Simulation summary

Within HSEsol, of the electrons alone, at long wavelengths, InLiGe$_2$Se$_6$ (space group Cc, #9) is found to have a double refraction of 0.092 and an optical refractive index of 2.406.

Within HSE06, In$_2$SbP (space group I$\bar{4}$2d, #122) is found to have a calculated min. direct gap of 0.68 eV.

the (11$\bar{2}$0) Tl$_2$Cs$_4$O surface (space group R$\bar{3}$m, #166) was studied in r2SCAN, where its electron work function equals 2.09 eV.

MgCu$_2$SiTe$_4$ (space group I$\bar{4}$2m, #121) was studied in AMSET without the carriers' screening of phonons (r2SCAN's bands fitted to HSE06's, with spin-orbit coupling), where its n-type Seebeck coefficient S (10¹⁹ cm⁻³, 900 K, AMSET) equals -391 μV K⁻¹, its inverse electron lifetime due to polar phonons in the impurity-free crystal at 900 K equals 69.5 per ps, its Fröhlich scattering fraction for electrons in the impurity-free crystal at 900 K equals 78 % and its AMSET n-type conductivity at 900 K for n = 10¹⁹ cm⁻³ equals 44 S/cm.

the (102) AlInZnTe$_4$ surface (space group I$\bar{4}$, #82) was studied in r2SCAN, where its surface energy γ equals 0.41 J m⁻².

SnRhSm (space group P$\bar{6}$2m, #189) was studied in r2SCAN, from the optical spectrum, where its plasma frequency ω$_p$ of the free electrons equals 3.31 eV.

Within Boltzmann equation in the hybrid HSE06, AlI$_3$O$_9$ (space group P6$_3$, #173) is found to have a fraction of the lattice thermal conductivity due to wave-like tunneling at 300 K with the HSE06 hybrid functional of 14.8 %, a HSE06 Boltzmann-transport lattice thermal conductivity anisotropy (highest/lowest direction) at 300 K of 1.07, a HSE06 Boltzmann-transport lattice thermal conductivity κ$_l$ along the poorest-conducting direction at 300 K of 1.77 W m⁻¹ K⁻¹, a mean relative phonon linewidth at 300 K (HSE06) of 2.0 % and an orientationally averaged κ$_{ph}$ at T = 300 K from the BTE with HSE06 force constants of 1.81 W m⁻¹ K⁻¹.

Within strained cells' stresses (r2SCAN), ZnBa$_2$Si$_2$O$_7$ (space group C2/c, #15) is found to have a longitudinal (P-wave) modulus fed into AMSET of 133 GPa.

Within a learned potential, harmonic, on a structure that the potential relaxed and DFT didn't, Ga$_5$Dy$_3$O$_{12}$ (space group Ia$\bar{3}$d, #230) is found to have a lowest Γ-point optical phonon frequency from a machine-learned potential (negative if imaginary) of 87 1/cm, a MLIP highest zone-center phonon frequency without the non-analytical correction of 758 1/cm, a MLIP-predicted frequency of the softest cell-doubling mode (negative for an unstable mode) of 80 1/cm, a MLIP minimum phonon frequency ω$_{min}$ (negative if imaginary, otherwise 0) of 0 1/cm, a maximum phonon frequency (machine-learning potential) of 758 1/cm and an average phonon frequency from a machine-learning interatomic potential of 363 1/cm.

Within PBEsol, Ga$_3$Nb$_5$ (space group I4/mcm, #140) is found to have a net magnetization of 0.00 Bohr magnetons per atom.

Within r2SCAN+rVV10, TiAg$_2$TeO$_6$ (space group R3, #146) is found to have an average volume per atom of 13.0 A^3/atom.

Be$_2$Ca$_3$Ge$_4$ (space group C2/m, #12) was studied in r2SCAN, where its volumetric mass density equals 3.92 g/cc, its ΔE vs. competing phases equals -29 meV/atom, its cohesive energy equals 3.82 eV atom⁻¹ and its D(E$_F$) equals 0.25 per eV per atom.

Within r2SCAN, SnAg$_2$Te$_2$Se (space group Cmc2$_1$, #36) is found to have a modulus of rigidity of 12 GPa and a tensile modulus of 33 GPa.

ZrCaRbF$_7$ (space group Cmcm, #63) was studied in Meep, on r2SCAN with the gap of HSE06, where its metalens zone efficiency at 365 nm equals 13.9 %.

Within r2SCAN, ScMn6Ge6 (space group P6/mmm) is found to have a ΔH$_f$ of -0.29 eV atom⁻¹.

Within r2SCAN+rVV10, the (10-2) surface of Ag2MgSiS4 (space group Pc) is found to have a surface energy γ of 0.60 J m⁻².

AlIn$_2$Sb$_3$ (space group I$\bar{4}$m2, #119) (temperature: 300) was studied in Boltzmann equation in PET-MAD, on a structure that the potential relaxed and DFT didn't, where its isotropic average of the lattice thermal conductivity κ$_l$ at 300 K from MLP-based BTE calculations equals 11.06 W m⁻¹ K⁻¹, its phonon thermal conductivity in the direction of highest conductivity at 300 K from Boltzmann transport calculations with an ML potential equals 12.26 W m⁻¹ K⁻¹, its smallest principal value of the MLIP-based BTE lattice thermal conductivity tensor at 300 K equals 8.66 W m⁻¹ K⁻¹, its κ$_L$,max/κ$_L$,min at 300 K (MLIP, BTE) equals 1.42, its MLIP-BTE average κ$_{lat}$ at 300 K with no isotope scattering equals 11.12 W m⁻¹ K⁻¹ and its MLIP-BTE average phonon linewidth normalized by frequency at 300 K equals 0.81 %.

InZn$_2$AgS$_4$ (space group I$\bar{4}$2m, #121) was studied in HSE06, where its average volume per atom equals 22.2 A^3/atom.

CoAgF$_5$ (space group C2/c, #15) was studied in r2SCAN+U, where its volumetric mass density equals 4.54 g/cc and its ΔE vs. competing phases equals 5 meV/atom.

Within an optimally tuned hybrid with spin-orbit coupling, GaPSe$_2$S$_2$ (space group P2$_1$/c, #14) is found to have a calculated E$_g$ of 3.52 eV.

PrPd2O4 (space group I41/a) was studied in PBEsol (remark: 4f moments left out; the magnetic order is undecided), where its net magnetization equals 0.04 Bohr magnetons per atom.

Within Meep, on r2SCAN with the gap of HSE06, Re$_2$La$_3$O$_{10}$ (space group C2/m, #12) is found to have a wire-grid PER at 248 nm of 20.2 dB and a transmittance of the wire-grid polariser at a wavelength of 248 nm of 49 %.

Al$_2$CrMoB$_2$ (space group Amm2, #38) was studied in r2SCAN, where its ΔH$_f$ equals -0.38 eV atom⁻¹.

Within r2SCAN, from the elastic constants, La5AlSi2O13 (space group Pm) is found to have a compressional wave speed in the polycrystal of 6.09 km/s, a transverse elastic wave velocity v$_t$ of the polycrystalline material of 3.19 km/s and a Debye temperature (T$_D$) derived from the elastic tensor of 438 K.